Task: estimate the PBE result for SnGeO2Se2 (space group Cmmm).
Answer: V/N 18 Å³/atom

Q: What does WC give for tetragonal CuAuSb (space group #129) (remark: doubtful: it includes the strain energy of another functional's geometry)?
A: The heat of formation is 0.3 eV/atom.

Task: estimate the PBE result for rhombohedral Zr₃Si₃N₈ (space group #146) (uniaxial strain ε = +1.6% along [0001]).
Answer: V/N 12 Å³/atom

Q: What does MS2 give for Mg3CdSe2Te2 (space group Pmmm)?
A: The effective mass of electrons is 0.16 m₀.

Task: estimate the PBEsol result for zinc-blende Si₀.₅Ge₀.₅.
Answer: modulus of rigidity (Hill average) 55.75 GPa, E_VRH 136.0 GPa, C11 136.3 GPa, C12 53.21 GPa and C44 67.90 GPa

Task: estimate the LDA result for orthorhombic CaTaNb₂O₆ (space group #38) (fixed BaTaNb₂O₆ cell) (remark: doubtful).
Answer: electronic density of states near the Fermi level (within about 0.2 eV) 0.321 states/eV per atom

Task: estimate the PBE result for monoclinic Ru₂CoNiSi₈ (space group #8) (uniaxial strain ε = +1% along [010]).
Answer: electronic density of states near the Fermi level (within about 0.4 eV) 0.311 states/eV per atom

Task: estimate the PBEsol result for Zn2SSe (space group P-4m2) (remark: without LO-TO splitting).
Answer: highest Γ-point phonon frequency 286 cm-1

Q: What does PBEsol give for cubic PdCd₃ (space group #221) (uniaxial strain ε = -1.5% along [001])?
A: The V/N is 18 Å³/atom.

Task: estimate the PBEsol result for monoclinic GeCO₄ (space group #3).
Answer: V/N 10 Å³/atom

Task: estimate the PBE+D3(BJ) result for trigonal ordered Ga₀.₅Al₀.₅P (space group #156).
Answer: static ε_r 11

As measured, unstrained PbS (rocksalt, Fm-3m) has a smallest direct gap of 0.41 eV (300 K, direct).
Q: What does GW (G0W0@PBE) give for galena (PbS) (space group Fm-3m) (-1.2% uniaxial strain along [001])?
A: The calculated min. direct gap is 0.543 eV.

Q: What does r²SCAN give for trigonal K₃ClI₂ (space group #164) (remark: without LO-TO splitting)?
A: The highest Γ-point phonon frequency is 153 cm-1.

Q: What does HSE06@PBE give for monoclinic Pb₅Ge₃O₈ (space group #8) (-3% (010) biaxial strain)?
A: The calculated min. direct gap is 1.683 eV.

Q: What does PBE+D3(BJ) give for SnGeO4 (space group Cmmm) (+3% biaxial strain in the (001) plane, other dimensions held) (remark: without LO-TO splitting)?
A: The highest Γ-point phonon frequency is 703 cm-1.

Q: What does EAM (force field) give for σ-Ta₂Al (under 7.5 GPa)?
A: The V/N is 17 Å³/atom.